Calculated properties

When K2 Mg1 Nb4 O8 (R-3m) is calculated with DFT-HSE06, the formation energy from the elements is -2.33 eV atom⁻¹.

We ran r2SCAN+rVV10 on (NO)(PF6) (R3m) and found that its formation energy from the elements is -2.12 eV atom⁻¹.

When Lu3 O6 Sc1 (Ia-3) is calculated with DFT-r2SCAN, the formation energy from the elements is -3.85 eV atom⁻¹.

We ran DFT-r2SCAN on Ca4 Ir1 Sr1 (C2/c) and found that its formation energy from the elements is -0.15 eV atom⁻¹.

When Ba1 Cu2 (P6/mmm) is calculated with r2SCAN+rVV10, the formation energy from the elements is 0.03 eV atom⁻¹.

When CuAgAsP3 (P21/c) is calculated with r2SCAN+rVV10, the formation energy from the elements is -0.07 eV atom⁻¹.

We ran r2SCAN+rVV10 on Hg (elemental mercury) (P6/mmm) and found that its formation energy from the elements is -0.01 eV atom⁻¹.

When alpha-gallium germanium telluride is calculated with r2SCAN+rVV10, the formation energy from the elements is -0.28 eV atom⁻¹.